Computed values

formula, case, functional, remark, Si 2p initial-state shift referenced to the same atom without the defect [eV], final-state component of the Si 2p CLS vs. the same atom in the defect-free cell [eV]
(001)Si/Si3N4 structure, Si atom (bonded to 4 N at 1.72 Å; 2.3 Å from the defect's centre; 1.0 Å into the amorphous Si3N4 from the interface) at interstitial H (charge 0; spin moment 1 μB; 0.3 Å into the Si from the interface) in a stack, PBEsol ΔSCF on HSE06 geometries, "atoms' shifts narrowly missed their lab check; one small model of the interface; the H stays a proton, with its electrons on the stack's own atoms; the frozen core made Si's shifts 12% too large in test molecules", 0.07, -0.04
SiO2 on the polar faces of 4H-SiC, Si atom (bonded to 3 C at 1.84 to 1.85 Å; 2.2 Å from the defect's centre; 1.2 Å into the 4H-SiC from the interface at the Si face (0001) of 4H-SiC) at an O vacancy with added F (charge 0; spin moment 1 μB; 1.0 Å into the amorphous SiO2 from the interface at the Si face (0001) of 4H-SiC) in a stack, PBEsol ΔSCF on HSE06 geometries, atoms' shifts narrowly missed their lab check; one small model of the interface; the frozen core made Si's shifts 12% too large in test molecules, -0.09, -0.55